2D GeSe (monolayer, SnS prototype), at +2% biaxial strain, in a form with no polar shift, on the polar form's lattice | PBEsol (remark: not checked against measurements) | energy difference ΔE relative to the polar phase 62.51 meV per 4-atom cell
2D SnTe (monolayer, SnS prototype), at +2% strain along the armchair axis with the other axis held, in a form with no polar shift, on the polar form's lattice | HSE06 on r²SCAN+rVV10 geometries (remark: not checked against measurements) | energy difference ΔE relative to the polar phase 40.95 meV per 4-atom cell
2D SnSe (monolayer, SnS prototype), at +2% biaxial strain, in a form with no polar shift, on the polar form's lattice | r2SCAN (remark: not checked against measurements) | energy difference ΔE relative to the polar phase 224.69 meV per 4-atom cell
an SnS-type monolayer of GeS, at -2% biaxial strain, in a form with no polar shift, on the polar form's lattice | PBEsol (remark: not checked against measurements) | energy difference ΔE relative to the polar phase 61.13 meV per 4-atom cell